Ti2(CN2)N2 (space group I4/mmm) | r²SCAN | calculated density 2.55 g/cm^3 | E_coh per atom 6.20 eV/atom